Simulation summary

(001) β-osmium tetraphosphide surface (P-1, triclinic), film 11.7 angstroms in thickness by DFT-HSE06 -> calculated smallest direct gap 1.056 eV [observed: bulk OsP4 (h, triclinic, P-1): band gap = 0.6 eV (powder, 450 to 500 K, thermal gap, twice the resistivity activation energy, resistivity vs temperature)]
(010) monoclinic Cl5Cs2Tl3 surface (C2/m, monoclinic), film 4.6 angstroms in thickness by optB88-vdW -> electron affinity 1.50 eV
CaZrO3 (Cmcm), (010) surface, 5.2 Å film by HISS -> ionization potential 4.49 eV
TiAlCu3 (R3m) by MACE-MPA-0 (machine-learned potential) -> elastic Debye temperature 293.9 K
tetragonal GeNi2PdPtTi (P4mm, tetragonal) by optPBE-vdW (remark: doubtful: the average over energy may be far from the value at the Fermi level itself, and can even change the other way) -> density of states within about 0.4 eV of the Fermi level 0.517 states/eV per atom
(100) orthorhombic Ge3Y surface (Cmcm, orthorhombic), film 4.0 angstroms in thickness by DFT-HSE06 (remark: doubtful) -> density of states within about 0.2 eV of the Fermi level 0.374 states/eV per atom
orthorhombic Cu2GeS2Se (Imm2, orthorhombic) by DFT-PBEsol (remark: without LO-TO splitting) -> highest zone-center phonon frequency 377 cm⁻¹
(110) tetragonal AlGa4Ni5 surface (P4/mmm, tetragonal), film 6.1 angstroms in thickness by DFT-r2SCAN -> surface energy 1.33 J/m²
(001) monoclinic F3Ir2O2 surface (C2/c, monoclinic), film 10.8 angstroms in thickness by SevenNet-0 (machine-learned potential) -> surface energy 0.89 J/m²
(101) tetragonal CoRh surface (P4/mmm, tetragonal), film 10.5 angstroms in thickness by HISS -> net magnetic moment 1.66 μB per atom
hexagonal Se4Ti3 (P6_3/m, hexagonal), N substituting for Se (N_Se) (6-fold site), 6.25% N doping by DFT-HSE06 -> density of states within about 0.4 eV of the Fermi level 0.375 states/eV per atom
β-Mn-type Al2CMo3, Cd substituting for Mo (Cd_Mo), 1 of 12 replaced by WC -> density of states within about 0.4 eV of the Fermi level 0.604 states/eV per atom